DFT results

Task: estimate the SG4 result for the (0 0 1) surface of Rh2W (space group I41/amd, No. 141) (d_slab = 22.9 Å).
Answer: work function 4.9 eV

Task: estimate the LDA result for As substituting for Se (site 1 of 5) in Nb2Mo2S3Se5 (space group Cm) (1 in 15).
Answer: density of states within about 0.4 eV of the Fermi level 0.488 states/eV per atom

Task: estimate the GAM result for VWPd (space group P4/nmm) (remark: doubtful: the cell and its end members may not have kept one structure).
Answer: energy of mixing from V2Pd and W2Pd in the P4/nmm structure 50.77 meV/atom

Task: estimate the GGA-PBEsol result for the (0 1 0) surface of In2AgTe3I (space group Cm, No. 8) (d_slab = 11.1 Å).
Answer: electron affinity 4.3 eV

Q: What does revTPSS give for a neutral Pt vacancy (VPt) in AlPtTi (space group P63/mmc, No. 194) (36-atom supercell)?
A: The density of states within about 0.4 eV of the Fermi level is 0.755 states/eV per atom.

Task: estimate the HSE result for CaCr2O6 (space group C2/m).
Answer: largest spin moment on one atom 1.117 μB

Q: What does r²SCAN give for the (1 1 0) surface of Ir2MnHf3 (space group P4/mmm, No. 123) (d_slab = 9.2 Å)?
A: The net moment is 0.3 μB per atom.

Task: estimate the r²SCAN result for SnGa6Pd8Ge (space group R3, No. 146).
Answer: density of states within about 0.4 eV of the Fermi level 0.204 states/eV per atom and energy of mixing from Pd4Ga3Ge and Pd4Ga3Sn in the R3 structure 1.070 meV/atom